First-principles data

Within MACE-MPA-0 (machine-learned potential), CoPdAu$_{2}$Sn$_{4}$(010) (space group C2/m) (8.3 Å thick film) is found to have a specific surface energy of 0.79 J m-2.